Computed values

hexagonal PrYCl6 (P-6); r²SCAN; static ε_r 9.0
cubic PdBiPo (P213); linear response in PBEsol; λ 0.42
trigonal LiNi4Sn4Ge (P3m1); phonons alone in r2SCAN, at 300 K; electron mean free path λ at 300 K (r2SCAN) 10.1 nm
tetragonal Be2ZrF8 (I-4m2), temperature: 300; Boltzmann equation in PET-OMAD (on a structure that the potential relaxed and DFT didn't); thermal-conductivity-weighted median phonon mean free path at 300 K from the BTE with a machine-learning interatomic potential 24.5 nm
hexagonal NaPd3Sn2 (P6mm); r²SCAN; r2SCAN plasma frequency 4.54 eV; r2SCAN resistivity of a square wire of width 8 nm at 300 K 25.5 micro-ohm cm; ρ_ph(77 K) from Ziman's formula with r2SCAN 6.86 micro-ohm cm; r2SCAN relative temperature coefficient of the electron-phonon resistivity, d(ln ρ)/dT, at 300 K 0.35 % per K; electron transport lifetime τ_tr at 300 K (Drude model, r2SCAN) 7.1 fs; maximum-to-minimum directional resistivity ratio 4.23
CaTi(BO3)2 (R-3); r²SCAN; volume per atom 10.4 Å³/atom
CaSb2 (P21/m); r2SCAN+rVV10; volume per atom 28.5 Å³/atom
MgH2 (Pa-3), temperature: 300; Boltzmann equation in r2SCAN; mean phonon thermal conductivity at 300 K calculated with the r2SCAN functional 11.7 W m⁻¹ K⁻¹; worst-direction phonon thermal conductivity k_ph at 300 K (Boltzmann transport, r2SCAN) 11.72 W m⁻¹ K⁻¹; κ_L,max/κ_L,min at 300 K (r2SCAN, BTE) 1.00; r2SCAN Boltzmann-equation mean phonon linewidth relative to frequency at 300 K 1.9 %; Wigner coherence term as a fraction of the total lattice thermal conductivity at 300 K (r2SCAN, Boltzmann transport) 3 %
tetragonal ScNiC2 (P4/nmm); r²SCAN; ρ_calc 5.22 g/cm³; formation energy with respect to competing phases 19 meV/atom; cohesive energy E_c 6.35 eV/atom; D(E_F) 0.42 per eV per atom
trigonal HfZrN (P3m1); linear response in PBEsol; λ 0.71
tetragonal Zr2CoIrBi2 (P-4m2); r2SCAN+rVV10; magnetic moment 0.00 μ_B/atom
orthorhombic VO(OH) (Pmn21); r2SCAN+D4; magnetic moment 0.50 μ_B/atom